Formula & Symmetry & System & Functional & Remark & Result \\
\hline
dissociative electron attachment to gas-phase CFCl yielding Cl⁻ and CF & - & - & CCSD(T)//ωB97X-D3(BJ) & not checked against measurements & thermodynamic threshold (T = 0 K) -0.15 eV \\
the gas-phase abstraction VOCl3 + H → VOCl2 + HCl & - & - & transition-state theory with Eckart tunneling on PW6B95-D3(BJ)//ωB97X-D3(BJ) & not checked against measurements; a lower saddle may exist & log10 of the bimolecular rate constant in cm³/(molecule·s) at 100 °C (high-pressure limit) -11.3; log10 of the bimolecular rate constant in cm³/(molecule·s) at 200 °C (high-pressure limit) -10.9; log10 of the bimolecular rate constant in cm³/(molecule·s) at 300 °C (high-pressure limit) -10.7; log10 of the bimolecular rate constant in cm³/(molecule·s) at 400 °C (high-pressure limit) -10.5 \\
free pair of neutral beryllium and magnesium atoms & - & lowest-energy state found, with respect to the isolated atoms & scalar-relativistic Hartree-Fock & not checked against measurements & pair potential V(r) at r = 1.2 Å 12.18 eV; pair potential V(r) at r = 1.3 Å 9.590 eV; pair potential V(r) at r = 1.4 Å 7.606 eV; pair potential V(r) at r = 1.5 Å 6.077 eV; pair potential V(r) at r = 1.6 Å 4.833 eV; pair potential V(r) at r = 1.8 Å 2.758 eV \\
wurtzite Al$_{0.67}$Sc$_{0.33}$N co-doped with Mg on 8.33% of cation sites and O on 8.33% of anion sites & - & cell and ions relaxed to zero stress, one Al$_{28}$Sc$_{16}$Mg$_{4}$N$_{44}$O$_{4}$ SQS cell, single ferroelectric domain & HSE06 & the same calculation in r2SCAN+rVV10 missed its lab check & piezoelectric charge coefficient (d33) 34.2 pm/V; piezoelectric charge coefficient (d31) -11.9 pm/V; piezoelectric charge coefficient (d15) -2.1 pm/V; d$_{33,f}$ with in-plane substrate clamping, along c 16.54 pm/V \\
amorphous phase of InGaZnO$_{4}$ (3 K/ps quench) & - & O atom (bonded to 2 In and 1 Ga; 2.89 Å from the defect) at an O vacancy holding two H (charge +2; as one H on metal and a hydroxyl; the missing O was bonded to 2 In and 1 Zn; nearest metals In at 2.1 Å, Zn at 2.1 Å, In at 2.2 Å, Ga at 2.9 Å and Zn at 3.4 Å) & LAK on r2SCAN geometries & such values missed their lab check; a learned potential made the glass & C_Q(¹⁷O) 4.51 MHz \\
a-In–Ga–Zn–O with cation ratio In:Ga:Zn = 10:1:1 & - & Ga atom (bonded to 4 O; 3.64 Å from the defect) at an O vacancy holding one H (charge -1; as H on metal; the missing O was bonded to 3 In; nearest metals In at 2.1 Å, In at 2.1 Å, In at 3.1 Å, In at 3.6 Å and Ga at 3.7 Å) & r²SCAN & such values missed their lab check; a learned potential made the glass; it may ionize in a larger cell; metals trap two of the electrons, and in HSE06 such forms are almost never as stable as charge +1; includes a lasting rearrangement of the glass; the sign means little, as η is near 1 & gallium-71 quadrupolar coupling C_Q -5.6 MHz; quadrupolar asymmetry parameter η$_{Q}$ 0.93 \\
borophosphosilicate glass with three B and two P to 14 Si (modelled as Si28B6P4O75) & - & reaction B-O + H2 → B-H + H-O of one molecule with one B-O bond, at one 1.36 Å bond picked for a low product, with the attacked B bonded to 3 O, and the leaving O to 1 B and 1 Si at an angle of 149° to the bond & r2SCAN+rVV10 & this method missed its lab check on reaction energies; the glass is a bond-switching model; other bonds change too & change in Gibbs free energy on reaction at 1 bar per gaseous species and 25 °C 0.91 eV; change in Gibbs free energy on reaction at 1 bar per gaseous species and 400 °C 1.33 eV; change in Gibbs free energy on reaction at 1 bar per gaseous species and 900 °C 1.90 eV \\
amorphous InGaO_x (In/Ga = 1/2) & - & O atom (bonded to 3 Ga; 2.52 Å from the defect) at interstitial H (charge -1; as H on metal; nearest metals Ga at 1.5 Å, Ga at 2.1 Å, In at 2.8 Å, Ga at 2.8 Å and In at 2.9 Å) & r²SCAN & such values missed their lab check; a learned potential made the glass; usually not the lowest form at this charge & C_Q(¹⁷O) 5.00 MHz; quadrupolar asymmetry parameter η$_{Q}$ 0.47 \\
amorphous SiO$_{2}$ surface at a coverage of 4.1 OH per nm² & - & O atom (in a molecule with no bond to the surface; bonded to C and Si; accepting an H bond from O) of intact adsorbed (3-aminopropyl)triethoxysilane, adsorbed at a surface density of 0.69 × 10¹⁴ per cm² & HSE06 ΔSCF on r2SCAN+rVV10 geometries & its lab check passed, but had no case like this; one small patch, and a learned potential made the glass; the surface is metastable, as it has a lower form & O 1s binding energy (referenced to the vacuum level of the adsorbate-free surface, calibrated to one measured line) 538.30 eV; O 1s CLS relative to the substrate component 0.13 eV \\
a Ge vacancy near the interface of SiO2 on relaxed Si0.75Ge0.25(001) & - & 7.9 Å into the Si0.75Ge0.25 from interface 1, at a site bonded to 1 Ge + 3 Si & HSE06 & one site in one model; shallow levels aren't counted & thermodynamically stable charge state for E$_{F}$ at the Si$_{0.75}$Ge$_{0.25}$ valence band maximum 1 e; most stable defect charge when the Fermi energy is at the bottom of the Si$_{0.75}$Ge$_{0.25}$ conduction band -2 e \\
hydroxylated monoclinic ZrO$_{2}$($\bar{1}$11) with 4.5 bridging OH/nm² & - & reaction O-H* + ZrCp(NMe2)3 → O-Zr(C5H5)(NMe2)2* + HNMe2 (first ligand exchange), surface cell area 1.33 nm² & ωB97M-V//r2SCAN+rVV10 & not checked against measurements; a more strongly bound state lies off this path & binding energy before reaction (negative if bound) -1.57 eV \\
TiN(111), with a full layer of O in the places of the next N, and H on one O in three & - & O atom (in O2; bonded to O, and to Ti of the surface; one of 2 alike) of reacted O3 (split into O (on Ti) and O2 (on Ti)), coverage 1.08 per nm² & r2SCAN+rVV10 & an idealized termination; other products may be lower & O–O bond length 1.45 Å; r(O_ads–Ti_surf) 1.84 Å; height z (z = 0 at the top heavy atom of the adsorbate-free surface) 2.5 Å \\
bare WC(0001), ending in W & - & MoCl5 adsorbed on a full inhibitor layer of aniline (bound by aniline → C6H6N* + ½ H2; 3.4 per nm²), 0.88 nm² surface unit cell & optB88-vdW//r2SCAN+rVV10 & not checked against measurements; the adsorbed precursor is ionized, so this holds only at about one per cell & energy of molecular adsorption, with negative values meaning bound -2.32 eV \\
near-interfacial V_O defect with one F atom added, a-SiO$_{2}$ on a-InGaZnO$_{4}$, model #2 & - & 5.7 angstroms inside the SiO$_{2}$ (amorphous) from interface 2 & HSE06 & one site in one model; one charge is only metastable; this method missed its lab check & Fermi level above the amorphous InGaZnO$_{4}$ VBM at which charge states +1 and 0 have equal formation energy 3.85 eV; Fermi level above the amorphous InGaZnO$_{4}$ VBM at which charge states +1 and -1 have equal formation energy 3.76 eV; Fermi level above the amorphous InGaZnO$_{4}$ VBM at which charge states 0 and -1 have equal formation energy 3.68 eV \\
gas-phase DI channel e⁻ + ReF$_{4}$ → 2e⁻ + ReF$_{3}$⁺ + F & - & - & ωB97M-V//ωB97X-D3(BJ) & not checked against measurements & thermodynamic threshold (T = 0 K) 13.58 eV \\
clean monoclinic HfO$_{2}$($\bar{1}$11) surface & - & F atom (bonded to Hf of the surface) of reacted MoF6 (split into F5Mo (on Hf and O) and F (on Hf)), adsorbed at a surface density of 0.76 × 10¹⁴ per cm² & r2SCAN ΔSCF on r2SCAN+rVV10 geometries & its lab check passed, but had no case like this; other products may be lower & F 1s binding energy (referenced to the vacuum level of the adsorbate-free surface, calibrated to one measured line) 689.09 eV \\
NiAl (CsCl prototype) with Ni replaced by Mg at the Σ5 [001](310) STGB & - & segregant areal density 1.29 nm^-2 & LAK + Landauer transport & the same calculation in r2SCAN missed its lab check on pure metals' clean boundaries; may not be converged & Δγ$_{GB}$ (specific resistance change from the clean GB) 0.093 fΩ m²; specific resistance 0.688 fΩ m²; average probability of electron reflection 40.7 %; Landauer conductance divided by cross-sectional area 0.5920 ×10¹⁵ S/m² \\
Cd-doped polar orthorhombic ZrO$_{2}$ (Pca2₁) with Cd on 6.25% of cation sites and charge-compensating vacancies on 3.12% of O sites & - & zero external stress, single Zr$_{30}$Cd$_{2}$O$_{62}$ SQS cell, concerted ferroelectric switching by O migration across the cation layers via Pbcm & PBEsol & not checked against measurements & transition-state energy for polarization switching, relative to the initial polar state 129.6 meV per formula unit; energy of the switched state relative to the initial state, with the dopant sites unchanged 0.2 meV per formula unit; spontaneous polarization P$_{s}$ (half the switched charge along c) 62.3 μC cm⁻² \\
AlOs & Pm$\bar{3}$m, no. 221 & Os self-interstitial & r²SCAN & this method missed its lab check on diffusion in compounds; uses lower magnetic states in which it wasn't relaxed & barrier height for migration 0.28 eV; activation energy for diffusion (formation + migration), stoichiometric crystal at 300 °C 6.56 eV \\
decomposition of CHCCCHC* into CHCC* + CHC* on the Si-terminated (021) facet of TiSi$_{2}$ in the C49 structure (cell axes a < c < b) & - & - & RPBE//rev-vdW-DF2 & the surface itself rearranges & E$_{TS}$ − E$_{IS}$, with the adsorbed reactant as initial state 1.09 eV \\
missing O atom with S added, near the boundary of amorphous Al$_{2}$O$_{3}$ on amorphous InGaZnO$_{4}$ & - & 0.4 angstroms inside the Al$_{2}$O$_{3}$ (amorphous) from interface 2 & HISS & one site in one model; shallow levels aren't counted; includes a wider rearrangement of the stack; its depth differs with its charge & equilibrium charge state for E$_{F}$ = E$_{VBM}$ of a-InGaZnO$_{4}$ 4 e; stable defect charge for the Fermi level at the bottom of the conduction band of amorphous InGaZnO$_{4}$ 0.00 e \\
dissociation of adsorbed CH$_{2}$OH into adsorbed CHOH and H on Rh(211) & - & - & RPBE//rev-vdW-DF2 & not checked against measurements & reaction energy with each species adsorbed separately -0.38 eV \\
gas-phase dissociative electron attachment e⁻ + S2 → S⁻ + S & - & parent molecule: disulfur & B2GP-PLYP-D3(BJ)//ωB97X-D3(BJ) & not checked against measurements & thermodynamic threshold (T = 0 K) 2.35 eV \\
bare (0001) surface of α-Al$_{2}$O$_{3}$ & - & surface O atom (bonded to 5 Al; 2.2 Å below the adsorbate-free surface's top heavy atom; one of 2 alike) beside reacted GaMe3 (split into CH3Ga (on O) and 2 × CH3 (on Al)), adsorbed at a surface density of 0.73 × 10¹⁴ per cm² & r2SCAN on r2SCAN+rVV10 geometries & other products may be lower & Bader charge on O in the ground state -1.70 e; Bader charge on core-ionised O, counting the hole's positive charge -0.99 e; range of initial-state O 1s core-level shifts among like atoms (max − min) 0.09 eV \\